We ran r2SCAN+rVV10 with HSE06 band edges on a F-for-S substitution in AgLaBaSe2S in Cmcm and found that its number of unpaired electrons in the +1 charge state is 0.00, its number of unpaired electrons in the 0 charge state is 1 and its number of unpaired electrons in the -1 charge state is 0.00. When antisite Sn on the Sr sublattice in SnSr2S4 in Ama2 (site 4b at 0.25 0.19 0.46) is calculated with r2SCAN+rVV10 with HSE06 band edges (remark: further charges may be stable), the number of unpaired electrons in the +2 charge state is 0.00, the number of unpaired electrons in the +1 charge state is 1 and the number of unpaired electrons in the 0 charge state is 0.00.